Compound, Space group, System, Method, Remark, Result
a shorted capacitor of wurtzite Al0.67Sc0.33N (0001) between Ti-ended TiN(111) electrodes, -, "8 cation planes thick, ordered alloy with zigzag chains of the rarer cation, rock-salt TiN strained to fit the film, abrupt single-domain model, with 1/3 N removed and 1/3 O added for each outermost cation at its top interface, at the top electrode", TASK on r2SCAN+rVV10 geometries, the same calculation in r2SCAN+rVV10 missed its lab check; the electrode is strained by up to 5.6%; includes any change in the interface's bonding, switching-induced shift of the electron injection barrier (P away from minus toward the electrode) -0.37 eV
quartz-type germanium dioxide, -, "(Al(Ge)–F(O)) defect complex, charge -1, spin 1/2, about C1 symmetry, nucleus: O with 2 Ge at 1.72 to 1.79 Å, 1.79 Å from the atom with the most spin", HSE06 hybrid DFT, this charge is never the stable one, smallest-magnitude principal value of the ¹⁷O hyperfine tensor -85.7 MHz; ¹⁷O principal hyperfine coupling constant (middle by magnitude) -86.3 MHz; ¹⁷O HFC principal value Aii (greatest in magnitude) -116 MHz; core-polarization contribution to the ¹⁷O isotropic hyperfine coupling constant 6.21 MHz
amorphous indium zinc oxide with an atomic In:Zn ratio of 1:2, -, "In atom (bonded to 6 O; 3.30 Å from the defect) at an O vacancy holding two H (charge +2; as one H on metal and a hydroxyl; the missing O was bonded to 2 In and 2 Zn; nearest metals Zn at 1.9 Å, In at 2.4 Å, Zn at 2.7 Å, In at 2.7 Å and Zn at 3.1 Å)", r2SCAN meta-GGA, "not checked against measurements; a learned potential made the glass; without the cell's charged background, about 0.2 eV higher per unit of positive charge; with the core hole its sign may differ", "initial-state ΔBE(In 1s) vs. the In mean in the defect-free film -0.17 eV; initial-state contribution to the In 1s binding energy shift, referenced to the same atom with no defect present 0.09 eV"
"B in the Ge dangling-bond site backed by two Ge and one O, near the interface between GeO2 and Ge(001)", -, 0.8 Å on the germanium side of interface no. 1, HSE06 hybrid DFT, one site in one model; not checked against measurements, passivation reaction energy (negative if exothermic) exchanging atoms with α-rhombohedral B and Ge (Fermi level at mid-gap of Ge) -0.74 eV
monoclinic zirconia, -, "(N(O)–Ta(Zr)) defect complex, charge +1, spin 1/2, on the O site with 3 Zr at a mean 2.09 Å, about C1 symmetry, nucleus: N with 1 Ta at 2.03 Å and 2 Zr at 2.18 to 2.25 Å, part of the defect and with the most spin", HSE06 hybrid DFT, this charge is never the stable one, ¹⁴N principal hyperfine coupling constant (smallest in magnitude) -17.1 MHz; ¹⁴N HFC principal value Aii (second largest in magnitude) -18.0 MHz; ¹⁴N hyperfine A-tensor eigenvalue with the largest absolute value 91.3 MHz; part of the ¹⁴N hyperfine constant a_iso due to core-electron spin polarization -37.1 MHz
solid Ga(CH2SiMe3)3 (CH2SiMe3 has SMILES C[Si](C)(C)[CH2-]), -, "molecular crystal, space group P-1, 2 formula units per primitive cell, hypothetical packing copied from the In analogue", rev-vdW-DF2, -, lowest zone-centre optical phonon wavenumber 36 cm^-1
fourth transition state in the aqueous cleavage of the B-N bond of B(NH2)2-NHB(NH2)2 (a cluster model of boron nitride) by water (helped by H3PO4), -, "3 further explicit waters, etchant at 1 mol/L, associative path; at this point: 3 H transfers", ωB97M-V/SMD//B3LYP-D4, -, Wiberg bond order between the central B and the leaving N 0.67; IAO charge on the central B atom 0.81 e; IAO partial charge of the leaving nitrogen atom -0.71 e
hydrogenated amorphous silicon carbide (SiC:H) with 42% H (modelled as Si40C44H60), -, "reaction Si-C + HBr → Si-Br + H-C of one molecule with one Si-C bond, at one 1.88 Å bond picked as typical, with the attacked Si bonded to 3 C and 1 Si, and the leaving C to 2 H and 2 Si at angles of 101°, 113° and 116° to the bond, in the product", r2SCAN+rVV10, the glass is a bond-switching model, "leaving-group distance d(Si–C_lg) at the attacked Si 4.07 angstrom; distance from the molecule-derived Br to the attacked Si site 2.30 angstrom; Br–H distance (Br from the molecule, H the transferred atom) 2.58 angstrom; distance d(C–H) between the leaving and transferred atoms 1.08 angstrom"
anatase titanium dioxide, I41/amd, "(N(O)–N(O)) defect complex, charge -1, spin 1/2, about C1 symmetry, nucleus: Ti with 2 N at 1.87 to 1.96 Å and 4 O at 1.96 to 2.04 Å, 1.96 Å from the atom with the most spin", PBEsol on HSE06 geometries, this charge is never the stable one, A_iso(⁴⁷Ti) 2.22 MHz; A_dip(⁴⁷Ti) (A∥ = A_iso + 2A_dip) -0.17 MHz; ⁴⁷Ti quadrupolar coupling constant 25.0 MHz; local spin population from Voronoi analysis -0.036 electrons
silicon (Si), -, "(Au(Si)–Se(Si)) defect complex, charge +2, spin 1/2, about Cs symmetry, nucleus: Si with 3 Si at 2.32 to 2.38 Å and 1 Au at 2.43 Å, 4.04 Å from the atom with the most spin, mean of 2 alike", HSE06 hybrid DFT, -, local spin population from Voronoi analysis 0.077 electrons; s-orbital spin population in the atom's PAW sphere 0.003 electrons; local p-channel spin population (PAW-sphere projection) 0.026 electrons; d-orbital spin population in the atom's PAW sphere 0.003 electrons
amorphous gallium zinc oxide with an atomic Ga:Zn ratio of 1:2, -, "O atom (bonded to 1 Ga and 3 Zn; 3.11 Å from the defect) at an O vacancy (charge 0; the missing O was bonded to 4 Zn; nearest metals Zn at 1.5 Å, Zn at 1.6 Å, Zn at 1.9 Å, Zn at 2.2 Å and Zn at 3.1 Å)", LAK on r2SCAN geometries, such values missed their lab check; a learned potential made the glass, ¹⁷O quadrupole coupling constant (C_Q) 1.39 MHz
CH3C(CH2)(CH3)NH2 on the (0001) surface of cobalt, -, -, optB88-vdW//rev-vdW-DF2, the same calculation in rev-vdW-DF2 missed its lab check, "energy of formation from CH4(g), NH3(g) and H2(g) 2.12 eV"
wurtzite AlN, P63mc, "Ge on Al's site next to Li on Al's site, charge +1, spin 1, about C1 symmetry, nucleus: N with 3 Al at 1.89 to 1.92 Å and 1 Li at 2.17 Å, with the most spin", r2SCAN on HSE06 geometries, the ground state is unsure; in a test radical the isotropic part was over 25% off the all-electron value, isotropic ¹⁴N hfcc 20.4 MHz; ¹⁴N dipolar HFCC A_dip (A∥ = A_iso + 2A_dip) 16.9 MHz
reaction Rh(acac)(cod)* → Rh(cyclo[CH2CH2CHCHCH2CHCHCH])(acac)* + H* on Rh(111) precovered with 5.1 O per nm², -, "1.57 nm² cell, acac: acetylacetonate, cod: 1,5-cyclooctadiene", harmonic transition-state theory on RPBE//rev-vdW-DF2, "may be too fast, as any rise to the separated fragments isn't counted; the reactant is unbound in this method, so this means little", "log10(k1/s⁻¹), forward step, T = 200 °C 0.0; log10(k1/s⁻¹), forward step, T = 300 °C 2.2; log10(k1/s⁻¹), forward step, T = 400 °C 3.7"
rutile GeO2 (P42/mnm) with Nb on 2.08% of the Ge sites (7.5×10²⁰ cm⁻³), -, "periodic array of neutral dopants, at the undoped r2SCAN lattice, no spin-orbit coupling", LAK on r2SCAN geometries, not checked against measurements, "second-lowest majority-spin Nb d conduction-band level, mean energy above the VBM 4.37 eV; bottom of the second-lowest majority-spin niobium d level in the conduction band above the valence band edge 4.35 eV; top of the second-lowest majority-spin Nb d level in the conduction band above the valence band edge 4.38 eV; occupancy of the second-lowest spin-majority Nb d band inside the conduction band 0.0 %; percentage of the second-lowest majority-spin Nb d level in the conduction band residing on the Nb atom 75 %"
the reaction HN(CH3)2* → N(CH3)2* + H* on Al/Cu-terminated θ-CuAl2(101), -, -, harmonic transition-state theory on r2SCAN+rVV10//rev-vdW-DF2, the same calculation in rev-vdW-DF2 missed its lab check on barriers, "log10(k1/s⁻¹), forward step, T = 200 °C 3.4; log10(k1/s⁻¹), forward step, T = 300 °C 5.1; log10(k1/s⁻¹), forward step, T = 400 °C 6.3; log10 of the reverse rate coefficient in s⁻¹ per surface site at 300 °C, for unit coverages of the reacting species 1.7; base-10 logarithm of the reactive sticking coefficient at 300 °C -0.5"
"Si0.5Ge0.5(100) with OH and H coadsorbed at the Si and Ge sites, respectively, of every dimer, on alternate sides of the row", -, "F atom (in F4S, which has no bond to the surface; bonded to S; one of 2 alike) of reacted SF6 (split into F4S (with no bond to the surface) and 2 × F (on Si)), adsorbed at an areal density of 0.82/nm²", r2SCAN ΔSCF on r2SCAN+rVV10 geometries, "its lab check passed, but had no case like this; one random arrangement of the alloy; other products may be lower; less sure, as electrons probably drifted into a level that the hole pulls down", "F 1s binding energy (referenced to the vacuum level of the adsorbate-free surface, calibrated to one measured line) 692.86 eV"
reaction MoCp(CO)2(NO)* + O* → MoCp(CO)(NO)* + CO2* on Mo(321) precovered with 10.8 O per nm², -, surface cell area 1.67 nm², harmonic transition-state theory on RPBE//rev-vdW-DF2, "the barrier may be too high, as the path starts above the reactants' lowest state; the layer rearranges into a higher form than its reference, and a lower one may exist; may be too fast, as any rise to the separated fragments isn't counted", "common logarithm of the rate constant of the forward reaction in s⁻¹ per site, at 200 °C and unit coverages -14.4; common logarithm of the rate constant of the forward reaction in s⁻¹ per site, at 300 °C and unit coverages -9.6; common logarithm of the rate constant of the forward reaction in s⁻¹ per site, at 400 °C and unit coverages -6.2"
Ta substituting for Ti at the coherent interface of C54 TiSi2(001) with O-terminated α-quartz SiO2(0001), -, "one solute atom per 0.59 nm², matched at 1:1 surface cells, rotated by 0.1°, SiO2 strained by -2.9% and -3.4%, with a the shortest axis and c the longest", RPBE, "not checked against measurements; an idealized interface, with no sites tried inside the SiO2", "minimum segregation energy over all sites, relative to a substitutional site in bulk TiSi2 (negative if bound) 0.13 eV"
"aqueous HF2⁻ attack on the Si-H bond of Si(SiH3)2(OH)-H, a cluster model of silicon, in the presence of NH4⁺", -, "1 M pre-complexed etchant, +3 explicit H2O, associative route", r2SCAN-D4/SMD//B3LYP-D4, this method missed its lab check; the change with temperature is unreliable, decadic logarithm of the Eyring–Polanyi rate per bond in s⁻¹ at 80 °C with the pre-formed etchant complex at 1 mol dm⁻³ 3.1
reaction SiH3CH3* → CH3* + SiH3* on Ru/Si-terminated CsCl-type RuSi(110) precovered with 2.1 tmm per nm², -, "0.97 nm² cell, tmm: trimethylenemethane", optB88-vdW//rev-vdW-DF2, the same calculation in rev-vdW-DF2 missed its lab check on clean surfaces' barriers; the surface itself rearranges, "activation energy of the reverse reaction from the separately adsorbed products 1.81 eV; transition-state energy referenced to the vapour-phase reactant 0.74 eV; transition-state energy relative to that on the clean surface, both referenced to the gas phase 0.85 eV"
β-Ga2O3, C2/m, "Li on Ga's site next to Zn on Ga's site, in its lowest form at each charge", r2SCAN meta-GGA, the pair may not be bound; not checked against measurements, "defect relaxation volume in charge state -2 at EF = E_VBM 5.8 Å^3; charge-state -2 relaxation volume, Fermi level pinned to the conduction band edge -8.6 Å^3"
monoclinic hafnium oxide, P21/c, "(Sr(Hf)–V(O)) defect complex, charge -1, spin 1/2, on the O site with 3 Hf at a mean 2.08 Å, about C1 symmetry, nucleus: O with 4 Hf at 2.17 to 2.28 Å, 2.18 Å from the atom with the most spin", r2SCAN on HSE06 geometries, in a test radical the isotropic part was over 25% off the all-electron value, Fermi contact hyperfine coupling a_iso of ¹⁷O -26.9 MHz; electron–nuclear dipolar coupling constant T for ¹⁷O (A∥ = A_iso + 2T) -6.07 MHz
amorphous In-Ga oxide (In:Ga = 2:1), -, "O atom (bonded to 2 In and 1 Ga; 3.80 Å from the defect) at interstitial H (charge -1; as H on metal; nearest metals In at 1.7 Å, Ga at 2.6 Å, In at 2.8 Å, In at 3.0 Å and In at 3.4 Å)", r2SCAN meta-GGA, such values missed their lab check; a learned potential made the glass; usually not the lowest form at this charge; includes a lasting rearrangement of the glass, ¹⁷O quadrupole coupling constant (C_Q) 2.61 MHz; quadrupolar asymmetry parameter ηQ 0.50